First-principles data

Compound	Space group	System	Theory	Remark	Result
baddeleyite-type hafnium(IV) oxide	-	rhodium-for-hafnium substitution, spin state with total moment 1 μB for defect charge 0 and 0 μB for defect charge -1	HISS	the host also self-traps holes; such barriers missed their lab check, and real ones can be far lower	Marcus barrier for hole capture in charge state -1 0.45 eV
ordered Hf0.5Zr0.5O2	Pc, No. 7	platinum-for-hafnium substitution, spin state with total moment 1 μB for defect charge -5 and 0 μB for defect charge -6	HSE06	it has rearranged away from the named sites; one charge is never the lowest (negative U); an unsure charge correction; the host also self-traps holes; such barriers missed their lab check, and real ones can be far lower	Marcus barrier for hole capture in charge state -6 2.41 eV
beta-Si3N4	P63/m	C on Si's site next to interstitial H, net spin 1 μB at charge 0 and 0 μB at charge -1, in a metastable form at charge -1	HSE06	one charge is never the lowest (negative U); it has rearranged away from the named sites; other motions may carry the capture; such barriers missed their lab check, and real ones can be far lower	Marcus barrier height for electron trapping at the defect with charge 0 0.02 eV
wurtzite gallium mononitride	P6_3mc, No. 186	defect pair of a gallium vacancy and a nitrogen vacancy, spin state with total moment 0 μB for defect charge 0 and 1 μB for defect charge -1	r2SCAN	a lower electronic state was found; the carrier changes its orbital on the way; such barriers missed their lab check, and real ones can be far lower	Marcus barrier height for electron trapping at the defect with charge 0 0.04 eV; classical hole capture barrier at charge -1 from the configuration coordinate diagram 0.02 eV; Marcus barrier for hole capture in charge state -1 0.02 eV
α-aluminum(III) oxide	-	aluminum vacancy, spin state with total moment 3 μB for defect charge 0 and 2 μB for defect charge -1	DD-r2SCAN	the spin is unsure; the carrier changes its orbital on the way; such barriers missed their lab check, and real ones can be far lower	Marcus barrier for hole capture in charge state -1 0.18 eV
2H-aluminium nitride	-	nickel-for-aluminum substitution, spin state with total moment 3 μB for defect charge 0 and 2 μB for defect charge -1	DD-r2SCAN	such barriers missed their lab check, and real ones can be far lower	Marcus barrier for hole capture in charge state -1 1.09 eV
quartz (silicon(IV) oxide)	P3_221, No. 154	silicon self-interstitial, μ_tot(q = +4) = 0 μB, μ_tot(q = +3) = 1 μB, q = +3 in a metastable atomic configuration	HSE06	one charge is never the lowest (negative U); an unsure charge correction; the carrier changes its orbital on the way; one vibration describes it poorly; from an extrapolated curve; such barriers missed their lab check, and real ones can be far lower	Marcus barrier height for electron trapping at the defect with charge +4 0.14 eV; Marcus barrier for hole capture in charge state +3 0.00 eV
diamond cubic elemental silicon	-	substitutional rhodium impurity, spin state with total moment 1 μB for defect charge 0 and 0 μB for defect charge -1	HSE06	such barriers missed their lab check, and real ones can be far lower	Marcus barrier height for electron trapping at the defect with charge 0 0.01 eV; Marcus barrier for hole capture in charge state -1 0.63 eV
4H-carborundum	P6_3mc, No. 186	sulfur-for-carbon substitution, hexagonal C site, spin moment 1 μB in charge state +1 and 0 μB in charge state 0	HSE06	such barriers missed their lab check, and real ones can be far lower	Marcus barrier height for electron trapping at the defect with charge +1 0.00 eV; classical hole capture barrier at charge 0 from the configuration coordinate diagram 2.27 eV
diamond-cubic germanium	Fd-3m, No. 227	defect pair of a substitutional nitrogen impurity and a substitutional silicon impurity, spin state with total moment 0 μB for defect charge +1 and 1 μB for defect charge 0	r2SCAN	other motions may carry the capture; the carrier moves to other atoms on the way, and a lower barrier may exist; one charge would lose its carrier to a band; the carrier changes its orbital on the way; from an extrapolated curve; such barriers missed their lab check, and real ones can be far lower	Marcus barrier height for electron trapping at the defect with charge +1 0.12 eV
monoclinic ZrO2	P21/c	vacancy of Zr, net spin 0 μB at charge 0 and 1 μB at charge -1	HISS	a lower electronic state was found; one vibration describes it poorly; the host also self-traps holes; from an extrapolated curve; such barriers missed their lab check, and real ones can be far lower	Marcus barrier for hole capture in charge state -1 0.12 eV
β-gallium sesquioxide	-	oxygen vacancy, O sublattice position coordinated by 3 Ga atoms, mean separation 1.91 Å, total spin magnetization 1 μB (charge state +1), 0 μB (charge state 0), metastable state of the 0 defect	HSE06	one charge is never the lowest (negative U); such barriers missed their lab check, and real ones can be far lower	Marcus barrier height for electron trapping at the defect with charge +1 0.00 eV